Q: What does HSE06 hybrid DFT give for a (112̄0)-oriented film of PtPdNi₂ (≈8 Å thick, Pd → Co substitution at the outermost Pd sites)?
A: The magnetic moment is 0.82 μB/atom.